Simulation summary

When near-interfacial arsenic vacancy in the Al2O3/In0.5Ga0.5As(110) system (0.6 Å into the In0.5Ga0.5As from interface 1, the upper (110) face of In0.5Ga0.5As against Al2O3, at a site bonded to 1 Al + 2 Ga + 1 In) is calculated with DFT-r2SCAN (remark: one site in one model; a metastable level in HSE06; includes a wider rearrangement of the stack; not converged with the cell's size; the same calculation in HSE06 missed its lab check), the 0/-1 trap level above the In0.5Ga0.5As valence band edge is 0.03 eV.